Computed values

Crystal; Symmetry; Method; Result
Nb₂TaTe₈W; Imm2, orthorhombic; r²SCAN+rVV10; "average Ta Bader charge 1.29 e; average Nb Bader charge 1.20 e; average W Bader charge 0.72 e; average Te Bader charge -0.55 e"
As₃LaSi; Pna2₁, orthorhombic; r2SCAN; "average La Bader charge 1.69 e; average Si Bader charge 1.38 e; average As Bader charge -1.02 e"
Ca2YAg2; P4/mbm; r2SCAN; "average Ca Bader charge 1.32 e; average Y Bader charge 0.73 e; average Ag Bader charge -1.68 e"
La₃SSe₂; I4/mmm, tetragonal; r²SCAN+rVV10; "average La Bader charge 1.55 e; average Se Bader charge -1.52 e; average S Bader charge -1.60 e"
KMn(SeO4)2; P-1; r2SCAN; "average K Bader charge 0.91 e; average Mn Bader charge 1.92 e; average Se Bader charge 2.98 e; average O Bader charge -1.10 e"
GaMg₂Rh₄Si; P4/mmm, tetragonal; r2SCAN; "average Mg Bader charge 1.61 e; average Rh Bader charge -1.04 e; average Ga Bader charge 0.44 e; average Si Bader charge 0.50 e"
Br₅Cs₃Li₂; Imm2, orthorhombic; r²SCAN+rVV10; "average Cs Bader charge 0.84 e; average Li Bader charge 0.90 e; average Br Bader charge -0.86 e"
Na₂Ni₇O₁₄; P-1, triclinic; r²SCAN+U; "average Na Bader charge 0.91 e; average Ni Bader charge 1.51 e; average O Bader charge -0.89 e"
Ta6Nb3Au; P21/m; r2SCAN; "average Ta Bader charge 0.19 e; average Nb Bader charge 0.16 e; average Au Bader charge -1.60 e"
Li₂NaNpO₄; I-4m2, tetragonal; r²SCAN+U; "average Na Bader charge 0.85 e; average Li Bader charge 0.91 e; average Np Bader charge 2.60 e; average O Bader charge -1.32 e"
Dy4CoCd; F-43m; r2SCAN; "average Dy Bader charge 0.88 e; average Co Bader charge -2.13 e; average Cd Bader charge -1.33 e"
La2IrSi3; Fmmm; r2SCAN; "average La Bader charge 1.56 e; average Ir Bader charge -1.78 e; average Si Bader charge -0.45 e"
Ga₄La₃Zn₂; C2/m, monoclinic; r2SCAN; "average La Bader charge 1.47 e; average Zn Bader charge -0.46 e; average Ga Bader charge -0.87 e"
As₄AuCa₂Cu₃; P-4m2, tetragonal; r2SCAN; "average Ca Bader charge 1.46 e; average Cu Bader charge 0.07 e; average Au Bader charge -0.51 e; average As Bader charge -0.65 e"
AgRuF6; F-43m; r2SCAN; "average Ag Bader charge 0.88 e; average Ru Bader charge 2.50 e; average F Bader charge -0.56 e"
Al₂Cu₂S₃Se; C2, monoclinic; r2SCAN; "average Cu Bader charge 0.50 e; average Al Bader charge 2.31 e; average Se Bader charge -1.33 e; average S Bader charge -1.43 e"